layered perovskite Sr₂VO₄ by DFT-r2SCAN (remark: the magnetic order is undecided) => maximum on-site magnetic moment 0.79 μB, magnetisation μ0M 0.13 T, modulus of the electron spin polarization P(EF) 99 %, min(E_non-FM) − EFM 0.0 meV per magnetic atom